DFT results

acetylacetone (enol) adsorbed on bare Si(100), with buckled dimers (p(2×2)) (coverage 0.85 per nm², reacted: split into C5H7O (on Si) and OH (on Si), 1 C-O bond opened) was studied in RPBE-D3//r2SCAN+rVV10 (remark: the same calculation in r2SCAN+rVV10 missed its lab check; other products may be lower), where its reactive chemisorption energy, gas-phase reference (negative = exothermic) equals -2.87 eV.

Within RPBE ΔSCF on r2SCAN+rVV10 geometries, a surface Ru atom (bonded to 9 Ru, and to C of the adsorbate; 0.1 Å above the adsorbate-free surface's top heavy atom) beside intact adsorbed CO on bare Ru(0001) surface (adsorption density 0.99 nm⁻²) is found to have a Ru 3d5/2 core-level binding energy relative to E$_F$ (calibrated against one experimental peak) of 279.90 eV and a Ru 3d5/2 relative binding energy (substrate line set to zero) of -0.10 eV.

An F atom (bonded to Si; F-Si 1.66 Å) of intact adsorbed SiF4 on OH-terminated amorphous InGaZnO$_4$ (6.9 OH nm⁻²) (adsorption density 0.86 nm⁻²) was studied in r2SCAN on r2SCAN+rVV10 geometries (remark: one small patch, and a learned potential made the glass; the surface is metastable, as it has a lower form; a bond of the surface opens), where its atoms-in-molecules (AIM) charge on F in the ground state equals -0.85 e, its final-state partial charge on F from Bader analysis, including the charge of the core hole equals -0.04 e and its adsorbate Bader electron gain in the core-hole state (overstates charge transfer) equals 0.14.

A surface Co atom (bonded to 7 Si, and to Ti of the adsorbate; 0.5 Å below the adsorbate-free surface's top heavy atom) beside intact adsorbed TiF4 on adsorbate-free CoSi$_2$(111) cut to expose an intact Si-Co-Si sandwich layer (adsorption density 0.91 nm⁻²) was studied in RPBE ΔSCF on r2SCAN+rVV10 geometries (remark: its lab check passed, but had no case like this; its calibration, in a metal, may not carry over), where its Co 2p3/2 core-level binding energy relative to E$_F$ (calibrated against one experimental peak) equals 778.80 eV.

A Zn atom (bonded to 4 O at 1.94 to 2.17 Å) in amorphous mixed oxide of indium, gallium and zinc in the atomic proportions 2:1:1 (quenched structure 1, no defects) was studied in HSE06 on r2SCAN geometries (remark: such values missed their lab check; a learned potential made the glass), where its ⁶⁷Zn NQCC (C_Q) equals 23.6 MHz.

thermal ALD of NiSi2 on Si-terminated NiSi2(111) from NiCp(NO), then SiH3Cl (doses: 10 Pa for 2 s then 100 Pa for 10 s, with 5 s purges) was studied in a mean-field microkinetic model on r2SCAN+rVV10//rev-vdW-DF2 (worse than guessing on published processes) (remark: this model missed its lab check; growth from the precursor alone may be false; the model has no sink for the precursor's carbon, so any that stays limits growth; some by-products' volatility is assumed; saturation is unsure, as dense layers rebuild the surface; no growth of NiSi2, with solid Si3N4 favoured; that may be false, as this functional puts deposition too far uphill), where its net growth per cycle (GPC) of Ni at 100 °C equals 0.00 atoms/nm² and its net growth per cycle (GPC) of Si at 100 °C equals 0.00 atoms/nm².

the aqueous W–O cleavage reaction between NH$_2$OH (reacting at its O site) and WO$_2$(OH)-OWO$_2$OH (a molecular model of WO$_3$) (explicit solvation by 3 further H2O, 1 mol dm⁻³ etchant, mechanism in which the metal first coordinates the new ligand) was studied in LC-ωPBE-D3(BJ)/SMD//B3LYP-D4 (remark: this method missed its lab check; no saddle was found, so a constrained structure stands in for it; in ωB97M-V/SMD it lies below a neighboring minimum, so is no barrier from that side; includes the metal's uptake of water; the metal may hold too few waters; forms with a further bridge, which can be much lower, were left out), where its Gibbs energy ΔG of the W–O bond-breaking transition state TS3 at 25 °C referenced to infinitely separated reactants equals 0.5 kJ/mol.

the fragmentation of adsorbed CHCCH into CHC and CH adspecies on Si-terminated TaSi$_2$(10$\bar{1}$2) was studied in harmonic transition-state theory on RPBE//rev-vdW-DF2 (remark: the surface itself rearranges), where its log10 of the rate constant of the forward reaction in s⁻¹ at 200 °C equals 0.6, its log10 of the rate constant of the forward reaction in s⁻¹ at 300 °C equals 2.8, its log10 of the rate constant of the forward reaction in s⁻¹ at 400 °C equals 4.4 and its log₁₀(k_−1/s⁻¹), reverse step, per site with θ = 1 for each reacting adsorbate, T = 300 °C equals 1.0.